{"formula": "Ca₃Ag₄Si₂", "sg": "C2/m", "xc": "r2SCAN meta-GGA", "imaginary part of the interband dielectric function at 0.5 eV": 54, "imaginary part of the interband dielectric function at 0.75 eV": 30, "imaginary part of the interband dielectric function at 1 eV": 24, "imaginary part of the interband dielectric function at 1.25 eV": 18, "imaginary part of the interband dielectric function at 1.5 eV": 18, "imaginary part of the interband dielectric function at 2 eV": 20}
{"formula": "Au₂ZnAl", "sg": "C2/m", "xc": "r2SCAN meta-GGA", "imaginary part of the interband dielectric function at 3 eV": 9.8, "imaginary part of the interband dielectric function at 5 eV": 3.1}
{"formula": "Pd₁₂PtSn₃", "sg": "P4/mmm", "xc": "r2SCAN meta-GGA", "imaginary part of the interband dielectric function at 3 eV": 12, "imaginary part of the interband dielectric function at 5 eV": 6.0}
{"formula": "BaMgGa4", "sg": "P6/mmm", "xc": "r2SCAN meta-GGA", "imaginary part of the interband dielectric function at 0.5 eV": 44, "imaginary part of the interband dielectric function at 0.75 eV": 31, "imaginary part of the interband dielectric function at 1 eV": 27, "imaginary part of the interband dielectric function at 1.25 eV": 25, "imaginary part of the interband dielectric function at 1.5 eV": 24, "imaginary part of the interband dielectric function at 2 eV": 20}
{"formula": "CaTi₂Ir₃", "sg": "P4/mmm", "xc": "r2SCAN meta-GGA", "imaginary part of the interband dielectric function at 3 eV": 23, "imaginary part of the interband dielectric function at 5 eV": 10}
{"formula": "Ti₅Ir₃", "sg": "P4/mmm", "xc": "r2SCAN meta-GGA", "imaginary part of the interband dielectric function at 3 eV": 20, "imaginary part of the interband dielectric function at 5 eV": 13}
{"formula": "Cu10Si3", "sg": "P63/m", "xc": "r2SCAN meta-GGA", "imaginary part of the interband dielectric function at 3 eV": 14, "imaginary part of the interband dielectric function at 5 eV": 6.8}
{"formula": "Zr3Se2", "sg": "I4/mmm", "xc": "r²SCAN+rVV10", "imaginary part of the interband dielectric function at 0.5 eV": 14, "imaginary part of the interband dielectric function at 0.75 eV": 8.6, "imaginary part of the interband dielectric function at 1 eV": 17, "imaginary part of the interband dielectric function at 1.25 eV": 19, "imaginary part of the interband dielectric function at 1.5 eV": 16, "imaginary part of the interband dielectric function at 2 eV": 10}